{"formula": "EuLaZnIn", "sg": "Imm2, No. 44", "xc": "r2SCAN meta-GGA", "average DOS within approximately ±0.4 eV of the Fermi level [states/eV per atom]": 1.682, "electron spin polarization in an energy window around EF [%]": 68.32, "frequency of the highest optical mode at Γ in the computed cell [cm^-1]": 118.6, "maximum atom-resolved spin moment [μ_B]": 6.952}